CaNb2O3(PO4)2 (space group C2/c), at 600 K by r²SCAN → third-order anharmonic force in classically sampled thermal configurations as a percent of the harmonic force 19, four-phonon percentage of the total scattering rate of heat-carrying phonons 23, percent of lattice heat conduction due to interband phonon tunneling 49
IrP<sub>2</sub>O<sub>7</sub> (space group P-1, No. 2), T/K = 600 by r²SCAN → third-order anharmonic force in classically sampled thermal configurations as a percent of the harmonic force 19, four-phonon percentage of the total scattering rate of heat-carrying phonons 31, percent of lattice heat conduction due to interband phonon tunneling 14
Mg<sub>2</sub>Sn<sub>3</sub>O<sub>8</sub> (space group C2/m, No. 12), T/K = 600 by r²SCAN → third-order anharmonic force in classically sampled thermal configurations as a percent of the harmonic force 21, four-phonon percentage of the total scattering rate of heat-carrying phonons 8, percent of lattice heat conduction due to interband phonon tunneling 9
wolframite-type gallium tantalate, T/K = 300 by r²SCAN → third-order anharmonic force in classically sampled thermal configurations as a percent of the harmonic force 13, four-phonon percentage of the total scattering rate of heat-carrying phonons 4, percent of lattice heat conduction due to interband phonon tunneling 5
Mg<sub>2</sub>MnTe<sub>3</sub> (space group Cc, No. 9), T/K = 300 by r2SCAN+rVV10 → third-order anharmonic force in classically sampled thermal configurations as a percent of the harmonic force 23, four-phonon percentage of the total scattering rate of heat-carrying phonons 24
vanadium dioxide (space group C2/c, No. 15), T/K = 300 by r2SCAN+U → third-order anharmonic force in classically sampled thermal configurations as a percent of the harmonic force 16, four-phonon percentage of the total scattering rate of heat-carrying phonons 3, percent of lattice heat conduction due to interband phonon tunneling 2
In<sub>2</sub>CrVO<sub>6</sub> (space group R3, No. 146), T/K = 600 by r2SCAN+U → third-order anharmonic force in classically sampled thermal configurations as a percent of the harmonic force 22, four-phonon percentage of the total scattering rate of heat-carrying phonons 8, percent of lattice heat conduction due to interband phonon tunneling 12
Ca2PtRhO6 (space group C2/m), at 300 K by r²SCAN → third-order anharmonic force in classically sampled thermal configurations as a percent of the harmonic force 14, four-phonon percentage of the total scattering rate of heat-carrying phonons 3, percent of lattice heat conduction due to interband phonon tunneling 1